{"formula": "splitting of chemisorbed CHNH into adsorbed HCN and a hydrogen adatom on Si-terminated MoSi₂(112) with the tetragonal structure", "xc": "r2SCAN+rVV10//rev-vdW-DF2", "remark": "not checked against measurements; the surface itself rearranges", "ΔEr (each adsorbed species calculated separately) [eV]": -0.51}
{"formula": "bare W(110) slab", "case": "Si atom (in C3H9Si; bonded to 3 C, and to 3 W of the surface) of reacted SiMe3Cl (split into C3H9Si (on W) and Cl (on W)), areal coverage of 0.88 per square nanometer", "xc": "r2SCAN on r2SCAN+rVV10 geometries", "remark": "other products may be lower", "net Bader charge of the silicon atom in the ground state [e]": 1.76, "Q_Bader of Si (final state, incl. core-hole charge) [e]": 0.90, "Bader electron gain ΔN of the adsorbate in response to core ionization (overestimates the transferred charge)": 0.89}
{"formula": "diamond-cubic Ge", "sg": "Fd3̄m", "case": "F interstitial, minimum-energy geometry along the jump path", "xc": "PBEsol", "remark": "the same calculation in r2SCAN missed its lab check", "diagonal component of the isotropic elastic dipole tensor, P11 = P22 = P33 (charge state -1, EF at VBM, positive for lattice expansion) [eV]": 2.5}
{"formula": "gaseous Ru(chd)", "case": "name: (1,3-cyclohexadiene)ruthenium", "xc": "ωB97M-V//ωB97X-D3(BJ)", "Ru(4d) character of the hole left by vertical ionisation [%]": 93, "√⟨r²⟩ of the orbital emptied upon vertical ionization [Å]": 1.2}
{"formula": "gaseous Mg(OH)(OMe)⁻", "case": "doublet, anion of: hydroxo(methoxo)magnesium", "xc": "ωB97X-D3(BJ)", "Hirshfeld charge on Mg [e]": 0.06, "total Hirshfeld charge on the hydroxido ligand [e]": -0.49, "Hirshfeld partial charge on the methoxido ligand [e]": -0.56, "Hirshfeld spin population ρ_spin(Mg)": 0.85, "spin population (Hirshfeld) of the hydroxido ligand": 0.07, "Hirshfeld spin population of the methoxide ligand": 0.09}
{"formula": "gaseous TiI3", "case": "name: titanium triiodide", "xc": "binary-encounter-Bethe (BEB) theory on Hartree-Fock orbitals with an ωB97M-V threshold", "remark": "not checked against measurements; its ionization threshold is unsure; Hartree-Fock's electronic state may differ from DFT's", "electron-impact TICS at 70 eV [Å²]": 17.9, "electron-impact TICS at 100 eV [Å²]": 16.5, "electron-impact TICS at 200 eV [Å²]": 12.1, "electron-impact TICS at 500 eV [Å²]": 6.74, "electron-impact TICS at 1000 eV [Å²]": 4.00}
{"formula": "bare TiN(100)", "case": "ordered monolayer of the amine C18H39N (R-NH2 → RNH2*, R = octadecyl), 4.48 molecules per nm², 2 per cell", "xc": "optB88-vdW on rev-vdW-DF2 geometries", "remark": "this kind of calculation missed its lab check; such changes were mostly too negative; noisy by about 0.05 eV", "overlayer-induced change in work function ΔW [eV]": -1.64}
{"formula": "ZrO₂(1̄11) (monoclinic, hydroxylated, bridging OH at 4.5 nm⁻²)", "case": "Si atom (bonded to 3 C and Cl) of intact adsorbed SiMe3Cl, areal coverage of 0.75 per square nanometer", "xc": "PBEsol ΔSCF on r2SCAN+rVV10 geometries", "remark": "not checked against measurements; at best metastable, as a reacted form is lower", "Si 2p3/2 binding energy minus that of Si bonded to 3 C and one Cl in Si(CH3)3Cl gas [eV]": -0.54}
{"formula": "a-Ga-Zn-O (cation ratio Ga:Zn = 1:5)", "case": "O atom (bonded to 1 Ga and 2 Zn; 2.40 Å from the defect) at interstitial H (charge -1; as a hydroxyl; nearest metals Zn at 2.4 Å, Zn at 2.4 Å, Zn at 2.4 Å, Ga at 2.9 Å and Zn at 2.9 Å)", "xc": "r²SCAN", "remark": "not checked against measurements; a learned potential made the glass; metals trap two of the electrons, and in HSE06 such forms are almost never as stable as charge +1; without the cell's charged background, about 0.2 eV higher per unit of positive charge; with the core hole its sign may differ", "initial-state chemical shift of the O 1s binding energy from its mean in the defect-free film [eV]": -0.12, "initial-state ΔBE(O 1s) vs. the same atom without the defect [eV]": 0.05}
{"formula": "the gas-phase dissociative ionization e⁻ + MoMeCl5 → MoMeCl4⁺ (rearranged) + Cl + 2 e⁻", "xc": "ωB97M-V//ωB97X-D3(BJ)", "remark": "not checked against measurements", "thermodynamic energy threshold E_thr at 0 K [eV]": 9.05}
{"formula": "electron-attachment-induced cleavage of vapor-phase RhH(PF₃)₃ into neutral Rh(PF₃)₃ and the atomic hydrogen anion", "xc": "r2SCAN-D4//ωB97X-D3(BJ)", "remark": "not checked against measurements", "thermodynamic energy threshold E_thr at 0 K [eV]": 2.41}
{"formula": "reaction Ti(N(CH3)2)3(Cp)* → Ti(N(CH3)2)3* + (Cp)* on Si-terminated TiSi(210) (axes b < c < a)", "xc": "RPBE//rev-vdW-DF2", "remark": "the reactant is unbound in this method, so this means little", "intrinsic activation energy of the surface step, from the adsorbed reactant [eV]": 1.24}
{"formula": "wurtzite AlN with Be on 16.7% of the cation sites and Ge on 16.7% of the cation sites", "case": "stress-free, one quasi-random Al32Be8Ge8N48 cell", "xc": "r²SCAN", "remark": "the same calculation in r2SCAN+rVV10 missed its lab check", "kt^2 [%]": 3.4}
{"formula": "bare Cu(100)", "case": "ordered monolayer of the phosphonic acid C12H27O3P (R-PO(OH)2 → RPO3H* + ½ H2, R = dodecyl), 5.26 molecules per nm², 2 per cell", "xc": "BEEF-vdW on rev-vdW-DF2 geometries", "remark": "not checked against measurements", "bare-surface work function Φ0 [eV]": 4.73}
{"formula": "diamond (C)", "case": "Cr interstitial", "xc": "DD-RSH-CAM", "remark": "a lower state may be missing; less sure for a partly filled d or f shell; this method missed its lab check", "transition level ε(+/2+) measured from the VBM [eV]": 0.41, "transition level ε(+/2+) measured down from the CBM [eV]": 5.15, "transition level ε(0/+) measured from the VBM [eV]": 1.59, "transition level ε(0/+) measured down from the CBM [eV]": 3.97, "transition level ε(-/0) measured from the VBM [eV]": 3.85, "transition level ε(-/0) measured down from the CBM [eV]": 1.71}
{"formula": "the aqueous oxidation of the Si-Si bond of SiH(GeH3)(SiH3)-SiH3 (a cluster model of SiGe) by peracetic acid", "case": "3 further explicit waters, etchant at 1 mol/L, one-step oxidation", "xc": "ωB97M-V/SMD//B3LYP-D4", "remark": "this method missed its lab check; the change with temperature is unreliable", "Gibbs energy of activation at 80 °C taken as the largest increase from the reactants or any preceding minimum [kJ/mol]": 125.4, "log10 of the reaction rate per bond in 1/s from the Eyring equation at 80 °C with 1 M etchant": -5.7}
{"formula": "reactant complex (RC) for the ligand-exchange reaction ZrCl₄ + Al(CH₃)₃ → Zr(CH₃)Cl₃ + Al(CH₃)₂Cl in the gas phase", "case": "2S+1 = 1", "xc": "ωB97X-D3(BJ)", "entropy relative to the separated reactants at 298 K and 1 bar [J/(mol K)]": -183.5, "d(Zr–Al) of the additional bond between the reactants [Å]": 2.77, "Zr-Al MBO (additional reactant–reactant bond)": 0.17, "d(Zr–C) of the additional bond between the reactants [Å]": 2.59, "Zr-C MBO (additional reactant–reactant bond)": 0.39, "Hirshfeld fragment charge (first reactant) [e]": -0.13}
{"formula": "the reactant complex of the gas-phase reaction Al(CH3)3 + Si(O)(OSiH3)2 → Al(OSi(CH3)(OSiH3)2)(CH3)2", "case": "singlet; second reactant: a molecular model of a silanone, which is an Si=O; surface modeled: silica", "xc": "ωB97X-D3(BJ)", "entropy relative to the separated reactants at 298 K and 1 bar [J/(mol K)]": -173.9, "d(Al–H) of the additional bond between the reactants [Å]": 2.09, "Al-H MBO (additional reactant–reactant bond)": 0.15, "Hirshfeld fragment charge (first reactant) [e]": -0.02}
{"formula": "reactant complex of the gas-phase oxygen transfer RhCl(PF3) + N2O → RhOCl(PF3) + N2", "case": "spin triplet", "xc": "PBE0-D3(BJ)//ωB97X-D3(BJ)", "remark": "not checked against measurements", "ΔH_298 with respect to the isolated reactants [kJ/mol]": -24.4}
{"formula": "H₂PO₄⁻-mediated W–O bond scission in the WO₃ model cluster WO₂(OH)-OWO₂OH in water", "case": "3 additional explicit waters, etchant concentration 1 mol/L, via initial coordination of the entering group to the metal", "xc": "ωB97M-V/C-PCM//B3LYP-D4", "remark": "this method missed its lab check; the metal has fewer neighbors than in many solids, so may react far more easily than its film; the metal may hold too few waters; ωB97M-V's barriers on metals are below measured ones; forms with a further bridge, which can be much lower, were left out", "Gibbs energy of activation at 25 °C taken as the largest increase from the reactants or any preceding minimum [kJ/mol]": 57.7, "log10 of the reaction rate per bond in 1/s from the Eyring equation at 25 °C with 1 M etchant": 2.7}
{"formula": "tetragonal (P42/nmc) ZrO2 with Si on 6.25% of the cation sites", "case": "clamped to the polar phase's (111) plane at -1% biaxial strain, in its own lowest orientation, one quasi-random Zr30Si2O64 cell", "xc": "r2SCAN+rVV10", "remark": "the tetragonal cell is distorted, and is tetragonal only on average", "mass density [g cm⁻³]": 5.904, "effective IR-active phonon frequency [1/cm]": 177}
{"formula": "ZrO₂:Al (Pca2₁, 6.25% cation-site substitution, 1.56% of O sites vacant for charge balance)", "case": "(001) film, -1% biaxial strain, Zr₃₀Al₂O₆₃ SQS cell, homogeneous polarization switching via the tetragonal phase", "xc": "r²SCAN", "remark": "not checked against measurements", "ΔEsw (switching barrier) [meV per formula unit]": 43.4, "energy of the switched state relative to the initial state, with the dopant sites unchanged [meV per formula unit]": 40.2, "half of the polarisation reversal 2P_s along the c-axis [μC/cm2]": 43.4}
{"formula": "anatase TiO₂", "sg": "I4₁/amd", "case": "pair made of N on the O site and the H interstitial, charge 0, Cs symmetry, local vibrational mode: the highest of 2, mainly a stretch of N-H", "xc": "r²SCAN", "fraction of the mode's kinetic energy localized on the defect's H atom": 0.94, "fraction of the mode's kinetic energy localized on the defect's N atom": 0.06, "angle between the c axis and the displacement of the defect H atom [°]": 85}
{"formula": "4-atom iridium nucleus on the surface of monolayer MoS₂", "case": "minimum-energy configuration found, non-reacted with the surface", "xc": "HSE06+D3(BJ)//r2SCAN+rVV10", "remark": "the same calculation in r2SCAN+rVV10 missed its lab check; rests on an intact structure that is metastable against reacting with the surface", "ΔE of fission into supported clusters of size 2 and 2 [eV]": 2.52}